Q: What does r²SCAN give for lanthanum sulfobromide [Pnma]?
A: The volume is 26.7 Å³/atom.